First-principles data

When an ordered monolayer of the alkyne C12H5F17 (Si-H* + R-C≡CH → Si-CH=CHR*, R = 1H,1H,2H,2H-perfluorodecyl) on Si(111) with a full monolayer of atomic H in atop positions (molecular coverage 3.13 nm⁻², 2 per periodic cell) is calculated with rev-vdW-DF2, the number of gauche bonds in the tails is 0 per cell, the mean number of bonds to the surface is 1 per molecule and the mean bond length from the molecule's C to the surface's Si is 1.87 Å. When the aqueous conversion of [MoO3F2(H2O)]²⁻ (distorted octahedral, singlet) to [MoO3F2]²⁻ (trigonal bipyramidal, singlet) (H₂O(l) used to balance the equation) is calculated with LC-ωPBE-D3(BJ)/SMD//B3LYP-D4 with no outer waters (remark: not checked against measurements), the standard Gibbs energy change at 25 °C is -16.7 kJ/mol. When the reaction Rh(MeCp)(chd)(g) + 12 NH3(g) → Rh(s) + 12 HCN(g) + 39/2 H2(g) (chd: 1,3-cyclohexadiene) is calculated with CCSD(T) with measured sublimation enthalpies, the reaction enthalpy at 298 K is 19.97 eV. When the reaction CH3CH* → CH2CH* + H* on Si-terminated ZrSi2(021) (axes c < a < b) is calculated with r2SCAN+rVV10//rev-vdW-DF2 (remark: not checked against measurements), the reaction energy (each species adsorbed separately) is -0.44 eV. We ran RPBE//rev-vdW-DF2 on SiCl2CH3 adsorbed on Si-terminated PtSi(011) (axes b < a < c) (remark: the same calculation in rev-vdW-DF2 missed its lab check) and found that its formation energy (against CH4(g), SiH4(g), HCl(g) and H2(g)) is -1.68 eV. When the initial uptake of Mo(C6H6)2 with no inhibitor on adsorbate-free TiN(100) paired with non-crystalline Al2O3 bearing 7.2 OH per square nanometre (partial pressure of the precursor: 10 Pa) is calculated with transition-state theory on rev-vdW-DF2//r2SCAN+rVV10 (no better than guessing on published processes) (remark: this method missed its lab check on sticking probabilities; first steps on ideal surfaces, not a film's selectivity; one patch of a glass that a learned potential made; the slab has a lower form; this approach missed its lab check on selectivity; uptake on Al2O3 is rough), the log10 of the uptake rate on TiN(100) over that on Al2O3 (150 °C) is 7.4, the log10 of the uptake rate on TiN(100) over that on Al2O3 (250 °C) is 5.8 and the log10 of the uptake rate on TiN(100) over that on Al2O3 (350 °C) is 4.8. We ran rev-vdW-DF2 on a parallel bilayer of PtSe2 sliding from AbC AbC to AbC BcA stacking (registry given bottom first, anions in caps) (remark: not checked against measurements; sensitive to the choice of valence shells) and found that its interlayer binding energy (in AbC AbC stacking) is 23.53 meV/Å², its sliding barrier (out of AbC AbC stacking) is 62.15 meV per unit cell, its sliding barrier per area (out of AbC AbC stacking) is 5.206 meV/Å², its sliding barrier (out of AbC BcA stacking) is 7.63 meV per unit cell and its peak interlayer shear stress (out of AbC AbC stacking) is 1173 MPa. We ran DD-r2SCAN on Os on Si's site in beta-Si3N4 (space group P63/m) (in its lowest form at each charge) (remark: not checked against measurements) and found that its relaxation volume (charge 0) is 6.8 Å³, its slope of the formation energy with tensile biaxial strain in the (001) plane (charge 0) is -122 meV/%, its slope of the formation energy with tensile strain under uniaxial stress along [100] (charge 0, minimum over orientations) is -110 meV/% and its slope of the formation energy with tensile strain under uniaxial stress along [100] (charge 0, maximum over orientations) is 20 meV/%. When a surface Si atom (bonded to 4 Co and 2 Si, and to Hf of the adsorbate; 1.5 Å below the adsorbate-free surface's top heavy atom) beside reacted HfCl4 (split into Cl3Hf (on Co and Si) and Cl (on Co and Si)) on bare CoSi2(111), ending in a Si-Co-Si trilayer (coverage 0.91 per nm²) is calculated with RPBE ΔSCF on r2SCAN+rVV10 geometries (remark: its lab check passed, but had no case like this; other products may be lower), the core-level Si 2p3/2 binding energy (from the Fermi level, calibrated to one measured line) is 99.44 eV and the core-level Si 2p3/2 binding-energy shift (relative to the substrate's own line) is -0.06 eV. When the gas-phase dissociative ionization e⁻ + Ru(allyl)2(cod) → Ru(allyl)(cod) + allyl⁺ + 2 e⁻ (cod: 1,5-cyclooctadiene) is calculated with B2GP-PLYP-D3(BJ)//ωB97X-D3(BJ) (remark: not checked against measurements), the thermochemical threshold energy at 0 K is 10.83 eV. When an O atom (in C2H6HfO2; bonded to C and Hf) of the adsorbed product of the step O-H* + O-Hf(OMe)3* → (O)2Hf(OMe)2* + MeOH (earlier: Hf(OMe)4 monomer binds at O-H and loses OMe as MeOH) on hydroxylated monoclinic HfO2(-111) surface (2.3 terminal OH/nm², 2.3 bridging OH/nm²) (θ = 0.76 nm⁻²) is calculated with r2SCAN ΔSCF on r2SCAN+rVV10 geometries (remark: not checked against measurements; the product may have lower forms), the core-level O 1s binding-energy shift (relative to O bonded to C and Hf in gaseous Hf(OMe)4) is -0.22 eV, the initial-state part of the O 1s shift (relative to O bonded to C and Hf in gaseous Hf(OMe)4) is 0.77 eV and the final-state (screening) part of the O 1s shift (relative to O bonded to C and Hf in gaseous Hf(OMe)4) is -0.99 eV. We ran r2SCAN + transition-state theory with r2SCAN vibrations on NiSi (space group Pnma) (0.2 at.% excess Si) (remark: this method missed its lab check on diffusion in compounds; a lower path may exist) and found that its Arrhenius activation energy at 300 °C of the net-transport (not tracer) diffusivity of Ni (along b) is 2.01 eV, its log10 of the net-transport (not tracer) diffusivity of Ni in cm²/s at 100 °C (along b) is -31.4, its log10 of the net-transport (not tracer) diffusivity of Ni in cm²/s at 300 °C (along b) is -21.9, its log10 of the net-transport (not tracer) diffusivity of Ni in cm²/s at 400 °C (along b) is -19.3, its prefactor of the net-transport (not tracer) diffusivity of Ni (along b) is 5e-05 cm²/s and its activation volume of the net-transport (not tracer) diffusivity of Ni (along b) is 0.56 atomic volumes. When the reaction Si-O + H2O → Si-OH + H-O of one molecule with one Si-O bond in amorphous CaMgSi2O6 (at one 1.91 Å bond picked for a low product, with the attacked Si bonded to 5 O, and the leaving O to 2 Si and 1 Mg at angles of 93° and 138° to the bond, at the transition state) is calculated with r2SCAN+rVV10 (remark: a learned potential made the glass; other bonds change too; the highest of 2 saddles), the Bader charge of the attacked Si is 3.23 e, the Bader charge of the leaving O is -1.55 e, the Bader charge of the molecule's O is -1.37 e and the Bader charge of the transferred H is 0.63 e. We ran HSE on an O atom (bonded to 2 Si at 1.64 Å with an angle of 129°; 3.0 Å from the defect's centre; 1.5 Å into the amorphous SiO2 from the Si/SiO2 interface at the channel's upper face) at a Si dangling bond (backed by three Si, a centre of the Pb family) (charge 0; spin moment 1 μB; 0.9 Å into the Si from the Si/SiO2 interface at the channel's upper face) in a stack of HfO2/SiO2 on Si(110) (remark: one small model of the interface) and found that its intrinsic-atomic-orbital (IAO) charge of O (ground state) is -0.92 e. We ran ωB97M-V//ωB97X-D3(BJ) on gaseous WHCl2 (name: dichlorohydridotungsten) and found that its W 5d share of the extra electron's orbital in the relaxed anion is 76 %, its Cl 3p share of the extra electron's orbital in the relaxed anion is 18 % and its root-mean-square radius of the extra electron's orbital in the relaxed anion is 1.6 Å. When the reaction SiHCl3(g) → SiCl3* + H* (dissociative adsorption) at neighbouring atoms of two dimers in one row (bare Ge and bare Ge) on clean Si(001)-(2×1) (2.36 nm² surface cell) is calculated with RPBE//r2SCAN+rVV10 (remark: not checked against measurements), the adsorption energy before reaction (negative if bound) is 0.34 eV.